Computed values

vdW-DF-cx predicts that the (100) surface of LaRuFeSi2 (I-4m2) (4.1 Å film) (remark: doubtful: it includes the strain energy of another functional's geometry) has a specific surface energy of 2.16 J m-2.
revTPSS predicts that a (001)-oriented AlSiP3 surface (#62) (6.1 Å thick film) (remark: doubtful: it includes the strain energy of another functional's geometry) has a specific surface energy of 0.42 J m-2.
MACE-MPA-0 (machine-learned potential) gives the (100) surface of Tb2Ni2Sn (P4/mbm) (3.6 Å film) a specific surface energy of 1.13 J m-2.
DFT-LDA gives the (100) surface of Cu8Ge (I4/mmm) (11.4 Å film) (remark: doubtful: it includes the strain energy of another functional's geometry) a specific surface energy of 1.82 J m-2.
r2SCAN+D3(BJ) gives a (11-20)-oriented Ta3VN4 surface (#187) (4.3 Å thick film) (remark: doubtful: it includes the strain energy of another functional's geometry) a specific surface energy of 3.80 J m-2.
HSE06 hybrid DFT predicts that the (10-10) surface of Sc3RhAl3Sn2 (P-62m) (12.0 Å film) (remark: doubtful: it includes the strain energy of another functional's geometry) has a specific surface energy of 1.13 J m-2.
HSEsol gives a (010)-oriented BaIn2Ga surface (#38) (12.6 Å thick film) (remark: doubtful: it includes the strain energy of another functional's geometry) a specific surface energy of 0.55 J m-2.
DFT-LDA gives a (010)-oriented CaMnF6 surface (#12) (5.7 Å thick film) (remark: doubtful: it includes the strain energy of another functional's geometry) a specific surface energy of 0.60 J m-2.